- Si0.5Ge0.5 (100) (2×1) dimer-reconstructed surface, one H per dimer atom, with 19.6 extra O/nm², recoil ejection of SiO from the surface, kick along the outward normal to the group SiO as a whole with ligands that it shared with its neighbours, which has 2 Si-O, 1 Si-Ge and 1 O-Si bonds to the surface and whose Si lies 4.75 Å below the highest atom, 1.22 nm² cell at 0 K, one trajectory after a recoil of 16.37 eV: r2SCAN molecular dynamics (remark: may be off, as the trajectory didn't conserve energy well) F_restoring on SiO at t = 121.59 fs -0.04 eV/Å, F_restoring on SiO at t = 154.59 fs 0.28 eV/Å, F_restoring on SiO at t = 192.09 fs 0.02 eV/Å, F_restoring on SiO at t = 229.59 fs -0.02 eV/Å, F_restoring on SiO at t = 265.59 fs -0.02 eV/Å